Computed values

Q: What does DFT (r2SCAN) give for high quartz (O2Si) (at 4 GPa) (remark: doubtful: it includes the strain energy of another functional's geometry)?
A: The enthalpy relative to the P41212 structure is 21.87 meV/atom.